Computed values

Within r2SCAN+U+rVV10, IrVI6 in P-31m is found to have an electron eff. mass (ab plane) of 11 m_e and an effective mass of electrons along the crystallographic c axis of 1.0 m_e.
Within r²SCAN, hexagonal CuZn7 in P-6m2 is found to have a Cu 3d PDOS at EF (states/eV/Cu atom) of 0.040 and a Zn 3d PDOS at EF (states/eV/Zn atom) of 0.003.
Ba9In3O2 in P-3m1 was studied in r²SCAN, where its ρλ product along the least favorable axis equals 33.6 ×10⁻¹⁶ Ω m² and its spin polarization of the current equals -37 %.
orthorhombic LaNi2Al in Pmma was studied in r²SCAN, where its real dielectric function ε1(633 nm) equals -2.9 and its imaginary part of the relative permittivity at 633 nm equals 16.